| formula | space group | system | theory | result |
|---|---|---|---|---|
| tetragonal YHfCu2Si4 | P4mm | - | DFT (PBE) | DOS within ~0.2 eV of EF 0.429 states/eV per atom |
| La2In2N3F3 | Pm | - | DFT (PBEsol) | electron effective mass m* 0.37 m0 |
| rhombohedral ordered AlP0.2As0.8 | R3m | +0.5% (0001) biaxial strain | DFT (PBEsol) | calculated bandgap 1.3 eV |
| GdLaBr6 | - | atomically thin sheet, lattice parameters set to GdYBr6 values | hybrid DFT (HSE06) | E_vac − E_CBM 3.2 eV |